Calculated properties

rhombohedral La₂PTe (R3m, rhombohedral); PET-OMat-S (machine-learned potential); formation energy -1.63 eV/atom
baryte (BaO₄S), (001)-oriented surface, 3.6 Å film; DFT (PBEsol); ionization energy 6.43 eV